Computed values

crystal & symmetry & method & calculated widest gap near the Fermi level [eV] & calculated gap between filled and empty levels [eV] \\
\hline
Fr₂PtCl₆ & Fm3̄m, #225 & HSE03 & 3.212 & 3.212 \\